First-principles data

Formula; Symmetry; Case; Functional; Result
ordered Hg0.5Cd0.5As2; C222_1; gap: G0W0, wavelength: 365, period: 100, width: 30, height: 150; r2SCAN+rVV10 with the gap of G0W0 from r2SCAN, with independent particles; "Re(ñ) of the film at 365 nm 3.40; film extinction coefficient at 365 nm 2.56"
NiO2; R-3m; gap: G0W0, wavelength: 365, period: 100, width: 30, height: 150; r2SCAN+U with the gap of G0W0 from r2SCAN, with independent particles; "Re(ñ) of the film at 365 nm 3.90; film extinction coefficient at 365 nm 2.30"
Ba2CsPd2Si15; R3; gap: HSE06, wavelength: 365, period: 100, width: 30, height: 150; r2SCAN, with independent particles; "Re(ñ) of the film at 365 nm 3.51; film extinction coefficient at 365 nm 2.58"
Al4Ga4OsRu3; P4mm; gap: HSE06, wavelength: 365, period: 100, width: 30, height: 120; r2SCAN, with independent particles; "Re(ñ) of the film at 365 nm 3.99; film extinction coefficient at 365 nm 2.42"
GeSi13Ta3W4; I4mm; gap: HSE06, wavelength: 365, period: 100, width: 27, height: 150; r2SCAN+rVV10, with independent particles; "Re(ñ) of the film at 365 nm 3.99; film extinction coefficient at 365 nm 2.49"
Ge5Ni4Te3; P-1; gap: HSE06, wavelength: 365, period: 100, width: 30, height: 150; r2SCAN, with independent particles; "Re(ñ) of the film at 365 nm 2.58; film extinction coefficient at 365 nm 3.42"
CaLiO6TaTi; P4_2/n; gap: G0W0, wavelength: 365, pitch: 164, height: 292; r2SCAN with the gap of G0W0 from r2SCAN, with independent particles; "Re(ñ) of the film at 365 nm 2.35; film extinction coefficient at 365 nm 0.00"
Ta2MoCN2; P3m1; gap: HSE06, wavelength: 365, period: 100, width: 30, height: 150; PBEsol, with independent particles; "Re(ñ) of the film at 365 nm 3.96; film extinction coefficient at 365 nm 2.36"
Rh2Te5; P-1; gap: HSE06, wavelength: 365, period: 100, width: 30, height: 150; r2SCAN+rVV10, with independent particles; "Re(ñ) of the film at 365 nm 2.99; film extinction coefficient at 365 nm 3.22"
BeCuSi3; P3m1; gap: HSE06, wavelength: 365, period: 100, width: 30, height: 150; r2SCAN, with independent particles; "Re(ñ) of the film at 365 nm 4.54; film extinction coefficient at 365 nm 1.73"
As7Ge8HfSeTa7; P4mm; -; r2SCAN, with independent particles; Re(ñ) of the film at 365 nm 3.93
BHf3Si3Ti2; P6_3/mcm; gap: HSE06, wavelength: 365, period: 100, width: 30, height: 150; r2SCAN, with independent particles; "Re(ñ) of the film at 365 nm 2.85; film extinction coefficient at 365 nm 2.45"
ScRu2Sb; Fm-3m; gap: HSE06, wavelength: 365, period: 100, width: 30, height: 150; PBEsol, with independent particles; "Re(ñ) of the film at 365 nm 3.13; film extinction coefficient at 365 nm 2.33"
Co4RuBe20Al4Si; R3m; gap: own, wavelength: 365, period: 100, width: 30, height: 150; r2SCAN with the gap of VASP's r2SCAN, with independent particles; "Re(ñ) of the film at 365 nm 3.85; film extinction coefficient at 365 nm 2.62"
delafossite CuO2Rh; R-3m; gap: HSE06, wavelength: 365, period: 100, width: 30, height: 150; r2SCAN with the gap of HSE06, with independent particles; "Re(ñ) of the film at 365 nm 3.82; film extinction coefficient at 365 nm 0.79"
ZrRhBi; F-43m; gap: HSE06, wavelength: 365, period: 100, width: 30, height: 150; r2SCAN with the gap of HSE06, with independent particles; "Re(ñ) of the film at 365 nm 3.66; film extinction coefficient at 365 nm 3.28"